| Formula | Space group | Theory | Theoretical E$_{gap}$ [eV] |
|---|---|---|---|
| Sr$_2$YCu$_2$NiO$_7$ | Ima2, #46 | HSE06 | 2.1 |
| Ag2HBr4 | P-1 | HSE06 | 0.0 |
| K$_2$MoO$_3$(SeO$_3$) | P2$_1$/c, #14 | HSE06 | 4.8 |
| Ba4Ir3NbO12 | R-3m | HSE06 | 1.2 |
| SrGaN | P4/nmm, #129 | HSE06 | 0.0 |
| KH3P2O6 | P21/c | HSE06 | 7.4 |
| NaTlCa$_2$Cl$_8$ | P2/m, #10 | r2SCAN+rVV10 | 2.4 |
| ScAl(BO$_3$)$_2$ | R$\bar{3}$, #148 | GW (G0W0@r2SCAN) | 8.0 |
| Ba$_6$IrPdAu$_2$ | R3, #146 | r2SCAN | 0.0 |
| Cd2Nb2O7 | Fd-3m | HSE06 | 3.5 |
| PdAuZn$_2$ | P4/mmm, #123 | r2SCAN | 0.0 |
| KEu4S5 | C2/m | HSE06 | 0.0 |
| Mn5SnCl12 | C2/m | HSE06 | 4.0 |
| BaSrF$_4$ | P4/mmm, #123 | HSE06 | 8.5 |
| Li$_3$CmSb$_2$ | P$\bar{3}$m1, #164 | HSE06 | 0.0 |
| BaCuAgSn$_2$ | I$\bar{4}$m2, #119 | r2SCAN | 0.0 |
| K$_2$AgCl$_2$F$_2$ | Cmce, #64 | HSE06 | 1.9 |
| Ca$_2$Ru$_2$Ge$_2$C | C2/m, #12 | r2SCAN | 0.0 |
| NiTiF$_6$ | Fm$\bar{3}$m, #225 | HSE06 | 5.2 |
| UCeBr₂Cl₄ | Pm, #6 | HSE06 | 2.7 |
| Cs$_2$CeY$_2$S$_6$ | C2/m, #12 | r2SCAN+rVV10 | 1.5 |
| SrAu$_2$InGa | P4/nmm, #129 | r2SCAN | 0.0 |
| Bi$_2$NiTiO$_6$ | R3, #146 | HSE06 | 3.8 |
| Cs$_3$AlSb$_2$ | Ibam, #72 | HSE06 | 1.2 |
| RbNa$_2$SnF$_8$ | P2/m, #10 | r2SCAN | 2.6 |
| Ba3ScRhO6 | R-3c | GW (G0W0@r2SCAN) | 4.0 |
| LiAcPu$_2$N$_4$ | Cmcm, #63 | HSE06 | 0.5 |
| K$_3$NpZr$_2$S$_6$ | C2/m, #12 | HSE06 | 0.0 |
| In6WO12 | R-3 | GW (G0W0@r2SCAN) | 3.8 |
| PdRuO$_4$ | Cmmm, #65 | HSE06 | 0.6 |
| PdAlO2 | P63/mmc | HSE06 | 0.0 |
| Ba$_3$InSb$_3$ | Pnma, #62 | HSE06 | 0.6 |